Calculated properties

We ran SevenNet-l3i5 (machine-learned potential) on thortveitite-type scandium pyrosilicate and found that its formation energy is -3.2 eV/atom.

We ran DFT-LDA on Al3PtNb2 (P63/mmc) (remark: doubtful: it includes the strain energy of another functional's geometry) and found that its formation energy is -0.7 eV/atom.

We ran PET-MAD-S 1.6+D3(BJ) (machine-learned potential) on HCl3 (P21/m) and found that its formation energy is -0.4 eV/atom.

When Ca2BiTaO6 (Fm-3m) is calculated with r2SCAN meta-GGA, the formation energy is -2.5 eV/atom.

We ran r²SCAN+D3(BJ) on C24H15F6O8NS8 (P-1) and found that its formation energy is -0.3 eV/atom.

When Al2V3HfC2 (P3m1) is calculated with GAM (remark: doubtful: it includes the strain energy of another functional's geometry), the formation energy is -0.2 eV/atom.

When RuCrV6 (P4/mmm) is calculated with GGA-PBEsol, the formation energy is -0.2 eV/atom.

When Ag7Cu2Co5 (P4/mmm) is calculated with BEEF-vdW (remark: doubtful: it includes the strain energy of another functional's geometry), the formation energy is 0.4 eV/atom.

We ran MS-PBEl on Mn2TaS6 (C2/m) (ferromagnetic configuration) (remark: doubtful: it includes the strain energy of another functional's geometry) and found that its formation energy is -0.7 eV/atom.

We ran AM05 on Zr2NiAu (Pmc21) (remark: doubtful: it includes the strain energy of another functional's geometry) and found that its formation energy is -0.5 eV/atom.

When NiLuLiGe (F-43m) is calculated with HSE06 hybrid DFT, the formation energy is -0.6 eV/atom.

When Mn2CrSe4 (P-42m) is calculated with DFT-LDA (remark: doubtful: it includes the strain energy of another functional's geometry), the formation energy is -0.1 eV/atom.

When Bi2NiHf6 (P-62m) is calculated with r2SCAN meta-GGA, the formation energy is -0.3 eV/atom.

When Cu4IrW (F-43m) is calculated with AM05, the formation energy is 0.1 eV/atom.

When MnFeCoNi (I-4m2) is calculated with MACE-MPA-0 (machine-learned potential), the formation energy is 0.0 eV/atom.

We ran SOGGA on Cu2SiSeS2 (Cc) and found that its formation energy is -0.4 eV/atom.

When La5Si4 (C2/m) is calculated with r2SCAN meta-GGA, the formation energy is -0.7 eV/atom.

We ran HSE06 hybrid DFT on Sn5Si4C3 (Pm) (remark: doubtful: it includes the strain energy of another functional's geometry) and found that its formation energy is 0.5 eV/atom.

When RuPt4NiSi4 (Amm2) is calculated with PET-OMat-S (machine-learned potential), the formation energy is -0.6 eV/atom.

We ran PET-MAD-S 1.6 (machine-learned potential) on Sc5AsTe4 (Immm) and found that its formation energy is -1.4 eV/atom.

We ran rVV10 on CuGa2S4 (P-3m1) and found that its formation energy is -0.6 eV/atom.

We ran r2SCAN meta-GGA on SnHg5S3TeSe2 (Cm) (remark: doubtful) and found that its formation energy is -0.2 eV/atom.

We ran GGA-PBEsol on NiAsO2 (P1) (spins ferromagnetic) (remark: doubtful) and found that its formation energy is -0.8 eV/atom.

When InTlF6 (R-3) is calculated with DFT-LDA, the formation energy is -2.5 eV/atom.